{"compound": "Mo4InSe8", "space_group": "F-43m", "method": "PBEsol", "net spin moment [μB/atom]": 0.07}
{"compound": "In3Ni2", "space_group": "P-3m1", "method": "r²SCAN", "density of states within about 0.2 eV of the Fermi energy [states/eV per atom]": 0.320}
{"compound": "eta-AuSn4", "space_group": "Ccce", "expt.": "AuSn4 (phase not stated): formation enthalpy -9.25 kcal/mol (298.15 K)", "method": "PBEsol", "ΔE_f [eV per atom]": -0.13}
{"compound": "Cr2VTe4", "space_group": "C2/m", "system": "(001)-plane biaxial strain: -2%", "method": "MACE-MPA-0 (machine-learned potential)", "V/N [Å³/atom]": 23.7}
{"compound": "Cd4SeTe3", "space_group": "P3m1", "method": "HSE06+D3(BJ)", "computed min. direct gap [eV]": 1.256}
{"compound": "clinoenstatite (MgSiO3)", "space_group": "P21/c", "system": "+2.4% uniaxial strain along [100]", "method": "PET-OMat-S (machine-learned potential)", "E(ε) − E(0) [meV atom⁻¹]": 3.418, "uniaxial stress (tension positive) [GPa]": 4.316}
{"compound": "Cr2FeRuN", "space_group": "P4/mmm", "system": "under 3 GPa pressure", "method": "PBE", "computed energy gap [eV]": 0.00}
{"compound": "NaHgHBr2", "space_group": "Pmmm", "system": "under 5 GPa pressure", "method": "vdW-DF", "V/N [Å³/atom]": 21.2}
{"compound": "AuInO2", "space_group": "R-3m", "method": "LDA", "remark": "without LO-TO splitting", "maximum zone-center phonon frequency (no LO-TO splitting) [1/cm]": 645}
{"compound": "GeZn2O3", "space_group": "P3m1", "method": "MACE-MPA-0 (machine-learned potential)", "wavenumber of the lowest-lying optical phonon at the Brillouin zone centre (negative if imaginary) [1/cm]": 34.72}
{"compound": "InAu2BiSb2", "space_group": "R3m", "method": "PBE", "density of states within about 0.2 eV of the Fermi energy [states/eV per atom]": 0.448}
{"compound": "CaCdBiF", "space_group": "P4/nmm", "method": "PBEsol", "V/N [Å³/atom]": 22.1}
{"compound": "HfSnSe2Te2", "system": "atomically thin sheet", "method": "PBE", "ΔE_f [eV per atom]": -0.59}
{"compound": "Cu2SbBr", "space_group": "R-3m", "method": "PET-OMat-S (machine-learned potential)", "compression modulus [GPa]": 58}
{"compound": "zincblende Sn0.5Ge0.5", "method": "PBEsol", "ΔE_f [eV per atom]": 0.02}
{"compound": "Y2MoN2O2", "space_group": "P-6m2", "system": "under 2.5 GPa pressure", "method": "PBE", "density of states within about 0.2 eV of the Fermi energy [states/eV per atom]": 0.236, "spin polarization ratio near the Fermi energy [%]": -47.54, "largest on-site spin moment [μB]": 0.522}
{"compound": "CoAgCu2Al6", "space_group": "P3m1", "method": "LDA", "density of states within about 0.2 eV of the Fermi energy [states/eV per atom]": 0.203}
{"compound": "Ag2CuLaCl6", "space_group": "Fm-3m", "system": "under 2 GPa pressure", "method": "PBEsol", "remark": "doubtful", "density of states within about 0.2 eV of the Fermi energy [states/eV per atom]": 0.374}
{"compound": "ordered In0.5Ga0.5Se", "space_group": "R3m", "system": "constrained to the InGaS2 lattice", "method": "PBE+D3(BJ)", "remark": "without LO-TO splitting", "maximum zone-center phonon frequency (no LO-TO splitting) [1/cm]": 288}
{"compound": "GeSi2N4", "space_group": "Cc", "system": "(001)-plane biaxial strain: +2%", "method": "PET-OMAD-S (machine-learned potential)", "E(ε) − E(0) [meV atom⁻¹]": 11.76, "mean in-plane stress σ_∥ (positive = tensile) [GPa]": 9.014}
{"compound": "Al3O4", "space_group": "Imma", "method": "r²SCAN", "density of states within about 0.4 eV of the Fermi energy [states/eV per atom]": 0.170}
{"compound": "Co3NiSi8", "space_group": "C2/m", "method": "PET-OMAD-S (machine-learned potential)", "V/N [Å³/atom]": 12.6}
{"compound": "Cu2Sc3GaO8", "space_group": "R-3m", "method": "PBE", "largest on-site spin moment [μB]": 0.592}
{"compound": "SnGeSi2O8", "space_group": "C2", "system": "-1.6% uniaxial strain along [100]", "method": "r²SCAN", "average electron effective mass [m_0]": 0.59}